DFT results

| formula | symmetry | case | theory | remark | ionization potential [eV] |
|---|---|---|---|---|---|
| rutile nickel fluoride(101) | P4_2/mnm, #136 | F termination above Ni, from the bulk band edges | r2SCAN+U | - | 8.17 |
| Nd(ClO4)3 | P63/m | (10-11) surface, ending in O (out of 4 O) over O (out of ClO), O (out of ClO), Cl (out of ClO), O, Cl (out of ClO), 3 O (out of 4 O) and O, from the bulk band edges | DFT (r2SCAN) | 4f levels left out | 9.29 |